Computed values

Task: estimate the DFT (LDA) result for the (010) surface of W3GeSi5 (space group Fmm2) (13.8 Å film).
Answer: WF 4.64 eV

Task: estimate the PW91 result for the (11-20) surface of CdGeN2 (space group P3m1) (6.6 Å film) (remark: doubtful: it includes the strain energy of another functional's geometry).
Answer: E_surf 0.62 J/m²